Simulation summary

DFT-r2SCAN gives Cl bound to the Ni vacancy in nickel monoaluminide [Pm3̄m] (remark: not checked against measurements; the small cell strains the interstitial, raising its energy) a log10 of the vacancy concentration per host atom required to trap 50% of the Cl at 100 °C of -42.7, a log10 of the vacancy concentration per host atom required to trap 50% of the Cl at 400 °C of -23.9 and a log10 of the vacancy concentration per host atom required to trap 50% of the Cl at 800 °C of -15.3.

DFT-r2SCAN gives Cl bound to the Ir vacancy in intermetallic IrAl [Pm3̄m] (remark: not checked against measurements; the real crystal is probably full of vacancies, unlike this ideal one; the small cell strains the interstitial, raising its energy) a log10 of the vacancy concentration per host atom required to trap 50% of the Cl at 100 °C of -63.8, a log10 of the vacancy concentration per host atom required to trap 50% of the Cl at 400 °C of -35.8 and a log10 of the vacancy concentration per host atom required to trap 50% of the Cl at 800 °C of -22.8.

RPBE on rescaled r²SCAN geometries predicts that Cl bound to the Al vacancy in intermetallic Ru₂Al₃ [I4/mmm] (energetically most favorable Al site) (remark: not checked against measurements) has a log10 of the vacancy concentration per host atom required to trap 50% of the Cl at 100 °C of -58.5, a log10 of the vacancy concentration per host atom required to trap 50% of the Cl at 400 °C of -32.7 and a log10 of the vacancy concentration per host atom required to trap 50% of the Cl at 800 °C of -20.7.

r²SCAN+rVV10 on rescaled r²SCAN geometries gives Cl trapped at a vacancy of Al in RhAl [Pm-3m] (remark: not checked against measurements; the small cell strains the interstitial, raising its energy) a log10 of the vacancy concentration per host atom required to trap 50% of the Cl at 100 °C of -61.4, a log10 of the vacancy concentration per host atom required to trap 50% of the Cl at 400 °C of -34.1 and a log10 of the vacancy concentration per host atom required to trap 50% of the Cl at 800 °C of -21.5.

r²SCAN+rVV10 on rescaled r²SCAN geometries predicts that Cl bound to the Al vacancy in copper dialuminide [I4/mcm] (remark: not checked against measurements) has a log10 of the vacancy concentration per host atom required to trap 50% of the Cl at 100 °C of -22.5, a log10 of the vacancy concentration per host atom required to trap 50% of the Cl at 400 °C of -12.9 and a log10 of the vacancy concentration per host atom required to trap 50% of the Cl at 800 °C of -8.5.

RPBE on rescaled r²SCAN geometries predicts that Cl at a vacancy trap site in tungsten [Im3̄m] (remark: not checked against measurements) has a log10 of the vacancy concentration per host atom required to trap 50% of the Cl at 100 °C of -95.7, a log10 of the vacancy concentration per host atom required to trap 50% of the Cl at 400 °C of -53.5 and a log10 of the vacancy concentration per host atom required to trap 50% of the Cl at 800 °C of -33.9.

DFT-r2SCAN gives Cl bound to the Ni vacancy in nickel monosilicide [Pnma] (remark: not checked against measurements; the small cell strains the interstitial, raising its energy) a log10 of the vacancy concentration per host atom required to trap 50% of the Cl at 100 °C of -28.4, a log10 of the vacancy concentration per host atom required to trap 50% of the Cl at 400 °C of -15.9 and a log10 of the vacancy concentration per host atom required to trap 50% of the Cl at 800 °C of -10.1.

RPBE on rescaled r²SCAN geometries predicts that Cl bound to the Al vacancy in purple plague [Fm3̄m] (remark: not checked against measurements) has a log10 of the vacancy concentration per host atom required to trap 50% of the Cl at 100 °C of -26.9, a log10 of the vacancy concentration per host atom required to trap 50% of the Cl at 400 °C of -14.6 and a log10 of the vacancy concentration per host atom required to trap 50% of the Cl at 800 °C of -8.9.

DFT-r2SCAN predicts that Cl bound to the Mo vacancy in intermetallic Mo₃Al [Pm3̄n] (remark: not checked against measurements) has a log10 of the vacancy concentration per host atom required to trap 50% of the Cl at 100 °C of -80.9, a log10 of the vacancy concentration per host atom required to trap 50% of the Cl at 400 °C of -45.4 and a log10 of the vacancy concentration per host atom required to trap 50% of the Cl at 800 °C of -29.0.

RPBE on rescaled r²SCAN geometries predicts that Cl bound to the Ru vacancy in ruthenium aluminide [Pm3̄m] (remark: not checked against measurements) has a log10 of the vacancy concentration per host atom required to trap 50% of the Cl at 100 °C of -48.7, a log10 of the vacancy concentration per host atom required to trap 50% of the Cl at 400 °C of -27.8 and a log10 of the vacancy concentration per host atom required to trap 50% of the Cl at 800 °C of -18.2.